Simulation summary

- reaction MoO2(acac)2* → MoO2(acac)* + acac* on Mo(110) precovered with 5.7 CH3 per nm², 1.75 nm² cell, acac: acetylacetonate: r2SCAN+rVV10//rev-vdW-DF2 (remark: the same calculation in rev-vdW-DF2 missed its lab check on clean surfaces' barriers; only an estimate, as no saddle converged) forward activation barrier from the adsorbed reactant 1.65 eV, ETS relative to the gas-phase reactant -2.69 eV, change in transition-state energy from the clean surface, with both energies relative to the gas 3.89 eV
- zinc-blende InP (F-43m, No. 216), H_i-N_P, charge 0, C3v symmetry, local vibrational mode: the highest of 4, mainly a stretch of N-H: HSE06 at r2SCAN's lattice harmonic frequency calculated in the 64-atom host supercell with one k-point 3179 cm-1
- pristine bixbyite Y2O3(111) surface, top Y atom (originally bonded to 5 O) carrying 1 SCH3 (the surface has 1 H on its O atoms), 1.94 nm² cell: r2SCAN+rVV10 (remark: a state may be metastable) q_Bader(Y) 2.15 e, Σq_Bader over the ligands -0.74 e, outward displacement of the Y atom -0.02 angstrom, shortest yttrium–surface bond length 2.13 angstrom, number of bonds anchoring the yttrium atom to the surface that remain 4
- InP (space group F-43m) doped with 3.1×10²⁰ cm⁻³ Ca occupying 1.56% of the In sublattice, periodic array of neutral dopants, at the undoped r2SCAN+rVV10 lattice, no spin-orbit coupling: r²SCAN (remark: not checked against measurements) ratio of free-hole concentration to dopant concentration 1
- gaseous PCl2(NEtMe), name: dichloro(ethylmethylamino)phosphine: G0W0@ωB97X-D3(BJ)//ωB97X-D3(BJ) IE of occupied level 7, numbered from the top with degenerate levels merged 13.1 eV, IE of occupied level 8, numbered from the top with degenerate levels merged 13.5 eV, IE of occupied level 9, numbered from the top with degenerate levels merged 13.9 eV, IE of occupied level 10, numbered from the top with degenerate levels merged 14.3 eV, IE of occupied level 11, numbered from the top with degenerate levels merged 14.5 eV, IE of occupied level 12, numbered from the top with degenerate levels merged 15.1 eV
- Sb/W(100) (single adatom): r2SCAN+rVV10 (remark: the slab's magnetism may be an artefact) nearest W neighbor distance in the transition-state geometry of the most favorable hop 2.71 angstrom, transition-state height above the clean surface's topmost atom, for the lowest-barrier hop 2.15 angstrom, Bader charge at the saddle point for the most favorable hop -0.42 e, unsigned Hirshfeld spin moment of the adatom in the transition state for the easiest hop 0.01 Bohr magnetons
- monoclinic HfO2 (P2_1/c, No. 14), N_i-Ta_Hf, in its lowest form at each charge: HSE06 (remark: the pair may not be bound; not checked against measurements) charge-state +2 relaxation volume, Fermi level pinned to the valence band edge -1.5 Å^3, relaxation volume in charge state +2 with the Fermi level at the conduction band minimum -1.4 Å^3, formation energy shift per percent of tensile biaxial (001) strain, q = +2, at EF = EV 11 meV/%, formation energy change per unit tensile strain under [100] uniaxial stress, q = +2, EF at the valence band maximum 71 meV/%
- Si substituting for C close to the interface between SiO2 and 4H-SiC(1-100), 0.2 Å into the amorphous SiO2 from interface 2, at a site bonded to 1 O + 3 Si: r²SCAN (remark: one site in one model; its depth differs with its charge; the same calculation in HSE06 missed its lab check) defect effective U parameter centered on charge state +1 0.58 eV, defect effective U parameter centered on charge state 0 2.69 eV
- polar Pca2₁ phase of Hf0.5Zr0.5O2 with 6.25 cat.% Sr and 6.25 cat.% W, stress-free, one quasi-random Hf14Zr14Sr2W2O64 cell, uniform polarization reversal through the tetragonal structure: LDA (remark: the same calculation in r2SCAN+rVV10 missed its lab check; real films switch at far lower fields) intrinsic switching field from the maximum slope of the energy path, forward 8.2 MV/cm, intrinsic Ec from the steepest slope of the path (backward) 9.1 MV/cm
- MgAl2O4 with an amorphous structure, reaction Al-O + HF → Al-F + H-O of one molecule with one Al-O bond, at one 1.74 Å bond picked as typical, with the attacked Al bonded to 4 O, and the leaving O to 2 Al and 1 Mg at angles of 94° and 122° to the bond: PBE0-D3(BJ) on r2SCAN+rVV10 geometries (remark: the same calculation in r2SCAN+rVV10 missed its lab check on reaction energies; a learned potential made the glass; other bonds change too; the search is unsure in glasses with a metal; the molecule falls apart with no barrier; the attacked bond doesn't fully break; includes a lasting rearrangement of the glass) product-state energy with the free molecule plus empty glass as the zero of energy (negative = more stable) -0.24 eV
- SiHCl2(ads) on Si-terminated t-MoSi2(112) (Cl precoverage = 8.1 nm⁻²), 1.24 nm² cell: RPBE//rev-vdW-DF2 (remark: the same calculation in rev-vdW-DF2 missed its lab check on clean surfaces; the surface itself rearranges; the layer rearranges into a lower form than its reference; the layer has a lower arrangement that the search missed; may include a further rebuilding of the surface) reaction energy to form it from the gases HCl, SiH4 and H2 0.58 eV
- single W adatom on the Al(111) surface whose outermost layer is one-quarter Ti: transition-state theory on r2SCAN+rVV10 (remark: not checked against measurements; the added element's arrangement is assumed; the prefactor is assumed, and may be tenfold off) rate per path of the adatom exchange mechanism with a surface-layer atom at 25 °C 3e-07 s⁻¹, rate per path of the adatom exchange mechanism with a surface-layer atom at 100 °C 0.0021 s⁻¹, rate per path of the adatom exchange mechanism with a surface-layer atom at 250 °C 52 s⁻¹, rate per path of the adatom exchange mechanism with a surface-layer atom at 400 °C 14000 s⁻¹